Simulation summary

crystal & symmetry & system & functional & remark & result \\
\hline
unfunctionalized AlN(10$\bar{1}$0) & - & ordered monolayer of the alcohol C10H5F17O (R-OH → RO* + H*, R = 1H,1H,2H,2H-perfluorodecyl, H* on a surface anion), 2.16 molecules per square nanometre, with 1 in the computational cell & optB88-vdW on rev-vdW-DF2 geometries & not checked against measurements & reaction energy per molecule (from the uncoated surface and the gas, negative if favourable) -4.52 eV \\
MgZn$_7$Se$_8$ & #216 & Mg-site In, alloy with ordered site occupancies & DFT (r2SCAN) & - & Bader charge of the In atom (defect charge +1) 1.17 e \\